We ran MACE-MPA-0+D3(BJ) (machine-learned potential) on Cd₄MgS₃Te₂ (space group R3m) (+1.5% [0001] uniaxial strain) and found that its E(ε) − E(0) is 1.101 meV atom⁻¹ and its uniaxial stress (+ tensile, − compressive) is 0.831 GPa.
We ran PET-OMat-S (machine-learned potential) on AsCdGeP (space group I2₁2₁2₁) and found that its E_form is -0.09 eV/atom.
We ran MACE-MPA-0 (machine-learned potential) on Cu₃Ga (space group Fm-3m) and found that its E_form is -0.08 eV/atom.
We ran LDA (VWN) on B₂MgMn₂ (space group I4/mmm) and found that its density of states within about 0.2 eV of the Fermi energy is 0.679 states/eV per atom, its spin polarisation near the Fermi level is 43.98 % and its largest local spin magnetic moment μ_spin is 0.434 μB.
When Co₄Ir₃Ru (space group C2/m) (120° spin spiral) is calculated with AM05, the magnetic moment per atom is 0.00 μB per atom.
When PdPt₂Ta (space group Pmmn) is calculated with vdW-DF-C09, the density of states within about 0.2 eV of the Fermi energy is 0.431 states/eV per atom.
When GeLi₄S₆Si (space group Cm) (+3% (001) biaxial strain) is calculated with DFT (LDA), the calculated band gap is 1.22 eV.
We ran DFT-PBEsol on In₃N₂Sb (space group P31m) and found that its cell volume per atom is 20.7 Å^3/atom.
When CLa₂NNi₄Sb₂ (space group C2/m) (+1.5% [010] uniaxial strain) is calculated with DFT-r2SCAN, the cell volume per atom is 16.7 Å^3/atom.
We ran DFT-r2SCAN on AgIn₃NiRh (space group Amm2) (+1% (001) biaxial strain) (remark: doubtful) and found that its E(ε) − E(0) is 1.968 meV atom⁻¹.
When Ga₆MnRh₅ (space group Immm) (fixed MnCo₅Ga₆ cell) is calculated with DFT-PBEsol, the density of states within about 0.4 eV of the Fermi energy is 0.316 states/eV per atom.
We ran DFT-PBEsol on ilmenite-type CuO₃V (space group R-3) (+1.5% [0001] uniaxial strain) and found that its E(ε) − E(0) is 0.839 meV atom⁻¹ and its uniaxial stress (+ tensile, − compressive) is 2.341 GPa.
We ran rVV10 on C₂₆H₁₂Se₈ (space group P-1) and found that its E_form is 0.17 eV/atom.
When Ag2MgSnS4 (space group I-42m) is calculated with DFT-HSE06 (remark: doubtful: it includes the strain energy of another functional's geometry), the E_form is -0.63 eV/atom.
When In2CS (space group I-42d) is calculated with DFT-HSE06, the calculated band gap is 1.55 eV.
When Cd₄SSe₂Te (space group P4/mmm) is calculated with DFT-r2SCAN, the elastic modulus C33 is 108.8 GPa, the elastic modulus C44 is 29.03 GPa, the VRH Poisson's ratio is 0.294, the aggregate compressional wave velocity VP is 3.995 km s⁻¹, the vt (polycrystal) is 2.158 km s⁻¹ and the elastic Debye temperature θD is 249.3 K.
We ran PET-OMat-S (machine-learned potential) on MoNi₂Zn (space group P4/mmm) and found that its elastic modulus C44 is 121.7 GPa, its VRH Poisson's ratio is 0.304, its aggregate compressional wave velocity VP is 5.685 km s⁻¹, its vt (polycrystal) is 3.014 km s⁻¹ and its elastic Debye temperature θD is 431.2 K.
We ran DFT-HSE06 on Cu₂O₄Sc (space group I4₁/a) (fixed GdCu₂O₄ cell) and found that its calculated band gap is 0.00 eV.
When CdSiO3 (space group P21/c) (-1% uniaxial strain along [010]) is calculated with DFT-r2SCAN (remark: without LO-TO splitting), the maximum zone-center phonon frequency (no LO-TO splitting) is 1142 1/cm.
We ran DFT-PBEsol on AsC₂Mn₄Ni (space group P-6m2) (-0.8% (11-20) biaxial strain) and found that its a-axis lattice constant is 2.876 Å, its lattice constant c is 11.45 Å, its density is 7.584 g/cm3, its mean nearest-neighbour distance is 2.075 Å, its minimum distance from C to its nearest neighbors is 1.927 Å and its distance from carbon to the furthest atom in its first coordination sphere is 1.977 Å.
When Co₂GeSiTi₂ (space group Pmc2₁) (Pmc21 atomic arrangement with 25% mixed pairs) is calculated with DFT-r2SCAN, the calculated band gap is 0.00 eV.
When HgPb₄SeTe₄ (space group I4mm) is calculated with DFT (LDA), the E_form is -0.30 eV/atom.
We ran SevenNet-l3i5 (machine-learned potential) on Hf2Zr3N4 (space group P-3m1) (-1.5% biaxial strain in the (0001) plane) and found that its cell volume per atom is 13.2 Å^3/atom.
We ran SevenNet-0 (machine-learned potential) on CuLuO₃ (space group Pm-3m) and found that its E_form is -1.72 eV/atom.